Computed values

Compound & Space group & Case & Functional & Remark & Surface energy [J/m²] \\
\hline
kotulskite (PdTe) & P63/mmc, No. 194 & (10-11) surface plane & r2SCAN & - & 0.41 \\
Zr3Hg & Pm-3n & (321) surface & r2SCAN & - & 1.90 \\
orthorhombic W2CrPdO8 & Cmmm, No. 65 & (0 1 0) surface plane & r2SCAN & - & 0.43 \\
rhombohedral IrBa4O6 & R-3c, No. 167 & (12-32) surface plane & r2SCAN & - & 0.82 \\
AlGe & P-1 & (001) surface & r2SCAN & - & 0.40 \\
FeSiB & Cmcm & (130) surface & r2SCAN & - & 0.78 \\
Mo2AlGe3 & P1 & (001) surface & r2SCAN & - & 1.86 \\
trigonal Ru3Nb2Mg & P-3m1, No. 164 & (11-20) surface plane & r2SCAN & - & 2.44 \\
cubic MgBa3O & Pm-3m, No. 221 & (2 1 0) surface plane & r2SCAN+rVV10 & - & 0.51 \\
orthorhombic ZrAgCsTe3 & Cmcm, No. 63 & (0 1 1) surface plane & r2SCAN+rVV10 & - & 0.40 \\
tetragonal Pd3IrLa2Ge4 & P-4m2, No. 115 & (1 0 4) surface plane & r2SCAN & - & 1.04 \\
monoclinic V6O13 & C2/m, No. 12 & (0 0 1) surface plane & r2SCAN+U+rVV10 & - & 0.61 \\
Zr7Pd3 & P63mc & (10-12) surface & r2SCAN & - & 1.69 \\
orthorhombic SnCu2La2 & Cmmm, No. 65 & (0 4 1) surface plane & r2SCAN & - & 0.81 \\
chalcopyrite MgSnAs2 & I-42d & (100) surface & r2SCAN & - & 0.74 \\
triclinic W2CuTbO8 & P-1, No. 2 & (0 1 -1) surface plane & r2SCAN & - & 0.63 \\
Sc4Ir3Zn & I4/mmm & (103) surface & r2SCAN & - & 1.74 \\
triclinic SnCdAg2Se3S & P1, No. 1 & (0 1 1) surface plane & r2SCAN & - & 0.31 \\
monoclinic RuSn7Ba24O40 & C2, No. 5 & (0 2 1) surface plane & r2SCAN & - & 0.63 \\
cubic Pd3NaS4 & Pm-3n, No. 223 & (2 1 1) surface plane & r2SCAN & - & 0.59 \\
ZrSn2 & Fddd & (111) surface & r2SCAN & - & 1.08 \\
monoclinic As4S4 & C2/c, No. 15 & (1 0 -1) surface plane & r2SCAN+rVV10 & - & 0.18 \\
triclinic AlMg2AsN4 & P1, No. 1 & (0 1 0) surface plane & r2SCAN & - & 1.59 \\
monoclinic RbBSe3 & P21/c, No. 14 & (1 1 0) surface plane & r2SCAN & - & 0.13 \\
HgS2O7 & P21/c & (11-1) surface & r2SCAN & - & 0.28 \\
A15 SnMo3 & Pm-3n, No. 223 & (3 1 0) surface plane & r2SCAN & - & 2.33 \\
rhombohedral InAsTe3 & R3m, No. 160 & (11-20) surface plane & r2SCAN+rVV10 & - & 0.39 \\
TiCoRuAl & F-43m & (331) surface, no spin & r2SCAN & may be polar & 3.05 \\
hexagonal NbSi2 & - & (11-20) surface plane & r2SCAN & - & 2.18 \\
rhombohedral AgGdSe2 & R-3m, No. 166 & (0001) surface plane & r2SCAN & may be polar & 0.84 \\
hexagonal TaSi2 & - & (10-13) surface plane & r2SCAN & - & 2.39 \\
monoclinic OsSbS & P21/c, No. 14 & (1 0 0) surface plane & r2SCAN+rVV10 & - & 1.71 \\